Computed values

Ca₂Ir₃Si (space group R-3m), neutral vacant Ir site (VIr), supercell of 24 atoms; r2SCAN+rVV10; N(E) within ~0.4 eV of E_F 0.504 states/eV per atom
Sc₄Ag₂CuAl (space group R-3m); GGA-PBEsol; elastic stiffness coefficient c33 169.2 GPa; elastic stiffness coefficient c44 32.80 GPa; Poisson's ratio from the Hill-averaged bulk and shear moduli 0.326; polycrystalline longitudinal elastic wave velocity v_l 5.059 km s⁻¹; polycrystalline transverse sound velocity 2.571 km s⁻¹; θ_D from elastic constants 323.4 K
delta-Pd₂Al₃, Ge on the Pd site (GePd), Ge doping level: 8.33%; MS1; N(E) within ~0.4 eV of E_F 0.206 states/eV per atom
ScCoP (space group P31m), neutral P vacancy (next to 6 Co and 3 Sc), 27-atom cell; WC; N(E) within ~0.4 eV of E_F 0.622 states/eV per atom; DOS spin polarization near E_F -5.63 %
MgCdZnSe₃ (010) surface (space group Imm2), 8.3 Å thick layer; r²SCAN; surface energy 0.42 J m-2
KInH (11-20) surface (space group R-3m), 10.2 Å thick layer; PET-MAD-S 1.6 (machine-learned potential); surface energy 0.43 J m-2
Pd₂Au₂Cu (space group C2/m); HSE (remark: doubtful: it includes the strain energy of another functional's geometry); heat of formation -0.16 eV/atom
stannite Ag2CdGeSe4 (space group I-42m), (100) surface, 5.9 Å film; HSE; E_vac − E_CBM 4.23 eV
VIr₂Al₈ (space group Immm); GGA-PBEsol (remark: without LO-TO splitting); highest phonon wavenumber at q = 0 (without LO–TO splitting) 394 1/cm
TiAg₂Al (110) surface (space group P4/mmm), 8.4 Å thick layer; HSE (remark: doubtful: it includes the strain energy of another functional's geometry); surface energy 1.21 J m-2
Hf₃Pt₂Se₁₀ (space group C2/m); HSE06+D3; mean interatomic distance between hafnium and its 6 nearest neighbouring atoms 2.654 Å
EuTiO₃Cl (110) surface (space group C2/m), 10.7 Å thick layer; GGA-PBEsol; surface energy 0.73 J m-2
gadolinium orthogallate (space group C2/m); GGA-PBEsol; magnetization M 1.40 Bohr magnetons per atom
KHI2 (space group I4/mcm), (100) surface, 11.8 Å film; LDA; E_vac − E_CBM 2.58 eV
LuCoH₃ (100) surface (space group Cmcm), 7.1 Å thick layer; WC (remark: doubtful: it includes the strain energy of another functional's geometry); surface energy 1.83 J m-2
La₂Rh₂Pd (space group P4/mbm); HISS; calculated energy band gap 0.00 eV
AgCuIn₂Bi₂ (110) surface (space group F222), 7.2 Å thick layer; HSEsol (remark: doubtful); N(E) within ~0.2 eV of E_F 0.353 states/eV per atom
thallous fluoride, thin (010)-oriented layer, thickness of about 9 Å, with substitution of the outermost Tl by In; rMGGAC; ionization potential (IP) 5.39 eV
Sr₂Au₄ZnGe₃ (space group P-4m2), neutral vacant Au site (VAu) (site 2 of 3), 30 atoms per supercell, pure elements as reference; HSE (remark: doubtful: it includes the strain energy of another functional's geometry); defect formation energy 0.94 eV
InGa₂Sn (space group P4/nmm); TM (remark: doubtful: it includes the strain energy of another functional's geometry); heat of formation 0.02 eV/atom
NiAl2 (space group Immm); PBEsol+DMFT; maximum dynamically screened moment of a d shell in the paramagnetic state 0.011 Bohr magnetons; largest unscreened (instantaneous) d-shell local moment 0.964 Bohr magnetons; quasiparticle mass renormalization 1.099
InAl3PAs3 (space group P3m1); r²SCAN; calculated energy band gap 1.46 eV
FrCdCl3 (space group Pm-3m), Li substituting for Cd, 1 in 8; SCAN+rVV10 (remark: doubtful); net spin magnetic moment per cell 0.999 Bohr magnetons
V₈Ru (110) surface (space group I4/mmm), 18.8 Å thick layer; MS-PBEl; N(E) within ~0.2 eV of E_F 1.247 states/eV per atom